DFT-PBE gives rhombohedral magnesium tin nitride (MgSnN2) in No. 160 (remark: without LO-TO splitting) an ω_max(Γ) of 647 cm^-1.